Simulation summary

- As$_5$Ga$_6$InSb$_2$ [Imm2, no. 44], -2% (001) biaxial strain: DFT-PBEsol lowest zone-center optical phonon frequency (negative if imaginary) 28.72 1/cm